Calculated properties

r2SCAN+rVV10 with HSE06 band edges gives Si on P's site in In4AsP3 (P-43m) (an ordered alloy, in the growth that favours it most, with chemical potentials relative to the elements of 0 eV for Si and -0.7 eV for P) (remark: not checked against measurements) a formation energy with Fermi level at valence band top (charge -1) of 1.60 eV and a formation energy with Fermi level in mid gap of 1.03 eV.
CCSD(T)//ωB97X-D3(BJ) gives the gas-phase dissociative electron attachment e⁻ + 1,3-C4F6 → C2F3⁻ + C2F3 (parent molecule: hexafluoro-1,3-butadiene) (remark: not checked against measurements) a thermochemical threshold energy at 0 K of 3.05 eV.
PBEsol ΔSCF on r2SCAN+rVV10 geometries predicts that an O atom (bonded to C; O-C 1.17 Å; one of 3 alike) of intact adsorbed Mo(CO)6 on clean Ir(111) (coverage 0.98 per nm²) (remark: its lab check passed, but had no case like this; at best metastable, as a reacted form is lower) has a core-level O 1s binding energy (from the Fermi level, calibrated to one measured line) of 531.21 eV.
binary-encounter-Bethe (BEB) theory on Hartree-Fock orbitals with an ωB97M-V threshold predicts that gaseous CoClBr (name: bromochlorocobalt) (remark: not checked against measurements; Hartree-Fock's electronic state may differ from DFT's) has an electron-impact ionization rate coefficient (Maxwellian electrons, kT = 2 eV) of 2.2e-16 m³/s, an electron-impact ionization rate coefficient (Maxwellian electrons, kT = 3 eV) of 2e-15 m³/s, an electron-impact ionization rate coefficient (Maxwellian electrons, kT = 5 eV) of 1.4e-14 m³/s and an electron-impact ionization rate coefficient (Maxwellian electrons, kT = 10 eV) of 7.2e-14 m³/s.
optB88-vdW//r2SCAN+rVV10 predicts that the reaction MoO2Cl2 → MoO2Cl* + Cl* at a full inhibitor layer of trimethylamine (bound by NMe3 → C3H8N* + ½ H2; 3.3 per nm²), less one molecule per cell, on clean Mo(110) (1.54 nm² cell) (remark: not checked against measurements; an unconfirmed saddle; its electronic state is in doubt) has a transition-state energy (relative to the separated reactants) of -4.43 eV.
PBEsol ΔSCF on r2SCAN+rVV10 geometries gives a C atom (in C9H24N3Zr; bonded to 2 H, N and C; C-N 1.47 Å, C-C 1.53 Å) of reacted Zr(NEtMe)4 (split into C9H24N3Zr (on O and Si) and C3H8N (on Si)) on dried amorphous SiO2, with strained, exposed Si and 1.4 free OH per nm² (coverage 0.69 per nm²) (remark: not checked against measurements; one small patch, and a learned potential made the glass; the surface is metastable, as it has a lower form; other products may be lower) a core-level C 1s binding-energy shift (relative to C bonded to 2 H, N and C in gaseous Zr(NEtMe)4) of -0.41 eV.
DD-r2SCAN predicts that the Rh_Al defect in alpha-Al2O3 (No. 167) (in its lowest form at each charge) (remark: the supercell may bias an open shell's anisotropy; not checked against measurements) has a lowest principal value of the elastic dipole (positive if it expands the crystal) (charge -1, Fermi level at the valence band top) of 9.5 eV, a middle principal value of the elastic dipole (positive if it expands the crystal) (charge -1, Fermi level at the valence band top) of 17.4 eV and a highest principal value of the elastic dipole (positive if it expands the crystal) (charge -1, Fermi level at the valence band top) of 22.8 eV.
LDA on r2SCAN+rVV10 geometries predicts that Si substituting for Al at the 180° domain wall on (21-30) in wurtzite AlN (an IDB* with a kink every 2½ cells, whose step moves those kinks, charge +1, one defect per 82 Å² of wall) (remark: not checked against measurements) has a barrier for the same area of wall without the defect of 0.976 eV.
r2SCAN with HSE06 band edges predicts that the Ba_Ga defect in Ga1 N1 (with the pure elements as reservoirs) (remark: not converged with the cell's size; not checked against measurements) has a formation energy with Fermi level in mid gap of 4.26 eV and a most stable charge with Fermi level in mid gap of -1 e.
ωB97M-V without VV10//ωB97X-D3(BJ) predicts that gaseous SiBrI2 (name: bromodiiodosilyl radical) has a dipole moment of 0.40 D.
harmonic transition-state theory on optB88-vdW//rev-vdW-DF2 predicts that the reaction CNC(CH2)NC* → CH2CNC* + CN* on Rh(111) (remark: the same calculation in rev-vdW-DF2 missed its lab check on barriers) has a log10 of the forward rate constant in s⁻¹ (200 °C) of -0.8, a log10 of the forward rate constant in s⁻¹ (300 °C) of 1.6, a log10 of the forward rate constant in s⁻¹ (400 °C) of 3.2 and a log10 of the backward rate constant in s⁻¹ (300 °C, per site at unit coverages) of 6.3.
DFT (r2SCAN) predicts that Zr at the symmetric [1-210] tilt grain boundary with (10-11) boundary plane in hcp Ru (one solute atom per 0.66 nm²) (remark: only its sign was checked against measurements) has a Rice-Wang change in the work of separation per solute atom (negative if embrittling) (solute left where the cleavage finds it) of -0.62 eV and a change in the work of separation per area (solute left where the cleavage finds it) of -0.15 J/m².